Computed values

r2SCAN+rVV10//rev-vdW-DF2 gives the reaction Ru(acac)2(CO)$_2$* → Ru(CH$_3$C(O)CHC(CH$_2$)O)(acac)(CO)$_2$* + H* on Ru(0001) precovered with 12.6 Si per nm² (1.59 nm² cell, acac: acetylacetonate) (remark: the same calculation in rev-vdW-DF2 missed its lab check on clean surfaces' barriers; the layer has a lower arrangement that the search missed; the search may have missed a lower arrangement of the layer; DFT didn't follow the whole path) a transition-state level on the energy profile, with the gas-phase reactant as zero of -0.83 eV.

optB88-vdW on rev-vdW-DF2 geometries predicts that an ordered monolayer of the aminosilane C12H29NSi (O-H* + R-SiMe2(NMe2) → O-SiMe2R* + HNMe2, R = octyl) on hydroxylated m-HfO$_2$($\bar{1}$11), 2.3 terminal OH nm⁻² and 2.3 bridging OH nm⁻² (2.29 molecules per nm², 1 per cell) (remark: this kind of calculation missed its lab check; such changes were mostly too negative) has a ΔΦ (vacuum level shift, no band bending) of -0.36 eV.

harmonic transition-state theory on r2SCAN+rVV10//rev-vdW-DF2 predicts that the reaction Ir(CH2CHCHCH2)(Cp)* + O* → Ir(CH2CHCCH2)(Cp)* + OH* on Ir(111) precovered with 7.4 O per nm² (1.61 nm² cell) (remark: the same calculation in rev-vdW-DF2 missed its lab check on clean surfaces' barriers; the barrier may be too high, as the path starts above the reactants' lowest state; a lower path, on which other bonds change too, may exist; may be too fast, as any rise to the separated fragments isn't counted) has a common logarithm of the rate constant of the forward reaction in s⁻¹ per site, at 200 °C and unit coverages of -2.3, a common logarithm of the rate constant of the forward reaction in s⁻¹ per site, at 300 °C and unit coverages of 0.5 and a common logarithm of the rate constant of the forward reaction in s⁻¹ per site, at 400 °C and unit coverages of 2.6.

optB88-vdW//rev-vdW-DF2 gives the elementary step Al(CH$_3$)$_2$Cl* + * → Al(CH$_3$)$_2$* + Cl* on NiAl(100) with Al termination (remark: this method puts whole depositions too far uphill) a surface reaction energy ΔE, each adsorbate in its own cell of -0.14 eV.

r2SCAN+rVV10 predicts that the adjacent Hf_W–O_Se complex in free-standing monolayer 2H-WSe$_2$ (remark: not checked against measurements) has a formation energy when neutral (from hcp Hf, O2 gas, bcc W and solid Se) of -3.26 eV.

DD-r2SCAN predicts that migration of the As interstitial in sinoite (disilicon dinitride oxide) (path: the lowest for long-range travel along one line, charge +1) (remark: a change of spin could lower the barrier; not checked against measurements) has a diffusion barrier of 0.58 eV.

ωB97M-V//ωB97X-D3(BJ) predicts that the gas-phase conversion of Ru(OH)Cl$_3$ to Ru(OH)$_2$Cl$_2$ via protonolysis by H$_2$O with release of HCl (remark: this method missed its lab check on transition metals' reaction enthalpies) has a heat of reaction ΔH at 298 K of 10.3 kJ/mol, a Gibbs free energy of reaction at 100 °C and 1 bar of 16.1 kJ/mol, a Gibbs free energy of reaction at 200 °C and 1 bar of 17.3 kJ/mol, a Gibbs free energy of reaction at 300 °C and 1 bar of 18.5 kJ/mol and a Gibbs free energy of reaction at 400 °C and 1 bar of 19.6 kJ/mol.

r2SCAN+rVV10 gives zinc blende GaN with Mg on 12.5% of the cation sites and Sn on 12.5% of the cation sites (stress-free, one quasi-random Ga36Mg6Sn6N48 cell) (remark: not checked against measurements) a relative energy (wurtzite phase = 0) of -1.6 meV per formula unit.

ωB97M-V/SMD//B3LYP-D4 predicts that the aqueous reaction in which HF breaks the Sn-O bond of the Sn(CH$_3$)(OH)$_2$-OSn(OH)$_2$CH$_3$ cluster (a model for a tin-oxo metal oxide resist) (3 further explicit waters, etchant at 1 mol/L, a path on which the metal first binds the new group) (remark: this method missed its lab check; the change with temperature is unreliable; the metal has fewer neighbors than in many solids, so may react far more easily than its film; the metal may hold too few waters; ωB97M-V's barriers on metals are below measured ones; forms with a further bridge, which can be much lower, were left out) has a Gibbs free energy of activation ΔG‡ at 80 °C for the greatest climb from the reactants or any previously reached minimum of 26.0 kJ/mol and a log₁₀(k$_{TST}$/s⁻¹) per bond (80 °C, [etchant] = 1 M) of 9.0.

rev-vdW-DF2 predicts that the band of the O-H stretch of weakly hydrogen-bonded OH bonded to Al (4 modes per cell) at the reacting site before the step O-H* + MoO2Cl2 → O-MoO2Cl* + HCl on OH/H-terminated AlN(10$\bar{1}$0) (one OH on each surface Al, one H on each surface N) (0.9 nm² cell) has an average length of the stretching bonds of 0.976 Å.

transition-state theory on HSE06-D3(BJ)//r2SCAN+rVV10 gives the reaction CH3(g) + H* → CH4(g) (abstraction by a radical) at a surface Ge atom next to Si on (001)-oriented silicon with a chemisorbed hydrogen adlayer (2×1 reconstruction) (2.36 nm² cell) (remark: r2SCAN+rVV10 missed its lab check on barriers) a log10 of the reaction rate per free site (s⁻¹) from the gas phase at 1 Torr and 400 °C of 4.7, a log10 of the reaction rate per free site (s⁻¹) from the gas phase at 1 Torr and 600 °C of 4.7, a log10 of the reaction rate per free site (s⁻¹) from the gas phase at 1 Torr and 800 °C of 4.7 and a log10 of the reaction rate per free site (s⁻¹) from the gas phase at 1 Torr and 1000 °C of 4.8.

r²SCAN gives interstitial H near the interface of Al2O3 on Al0.25Ga0.75N(0001) (2.1 Å into the amorphous Al2O3 from interface 2, the N face, (000-1), of Al0.25Ga0.75N against Al2O3, bonded to 1 O at charge +1, bonded to 2 Al at charge -1, Fermi level at the VBM of Al0.25Ga0.75N, against H2 molecules) (remark: one site in one model; its depth differs with its charge; not checked against measurements) a defect formation energy in charge state -1 of 3.19 eV.

r²SCAN predicts that a Zn atom (bonded to 4 O; 2.50 Å from the defect) at an O vacancy (charge +2; the missing O was bonded to 2 In and 2 Zn; nearest metals In at 2.4 Å, In at 2.4 Å, Zn at 2.5 Å, Zn at 2.5 Å and Zn at 2.8 Å) in a-InZnO (In:Zn = 1:2) (remark: not checked against measurements; a learned potential made the glass; includes a lasting rearrangement of the glass; without the cell's charged background, about 0.2 eV higher per unit of positive charge; with the core hole its sign may differ) has an initial-state Zn 1s core-level binding energy shift relative to the Zn average in the defect-free film of 0.34 eV and a ΔE$_B$(Zn 1s, initial state) with respect to the same site in the defect-free cell of 0.26 eV.

r²SCAN predicts that interstitial H at the Σ5 (210)[001] symmetric tilt grain boundary in diamond-cubic Si (charge +1, one solute atom per 0.99 nm²) (remark: not checked against measurements; no finite-size charge correction) has a solute binding energy at the most stable site relative to an interstitial site in bulk Si, negative if bound of -0.38 eV.

LAK on r2SCAN geometries gives a Ga atom (bonded to 4 O; 3.44 Å from the defect) at interstitial H (charge +1; as a hydroxyl; nearest metals Ga at 2.4 Å, Ga at 2.5 Å, Ga at 2.7 Å, Ga at 3.1 Å and Ga at 3.4 Å) in a-GaZnO (Ga:Zn = 5:1) (remark: such values missed their lab check; a learned potential made the glass; includes a lasting rearrangement of the glass) a ⁷¹Ga quadrupole coupling C_Q (eQV_zz/h) of 7.9 MHz.

HSE06 on r2SCAN geometries gives an O atom (bonded to 2 In and 1 Ga; 2.65 Å from the defect) at an O vacancy (charge +2; the missing O was bonded to 1 In, 2 Ga and 1 Zn; nearest metals In at 2.3 Å, Zn at 2.4 Å, Ga at 2.6 Å, Ga at 2.7 Å and Ga at 3.1 Å) in a-In–Ga–Zn–O with cation ratio In:Ga:Zn = 3:2:1 (remark: such values missed their lab check; a learned potential made the glass) a ¹⁷O quadrupolar coupling constant C_Q of 5.51 MHz.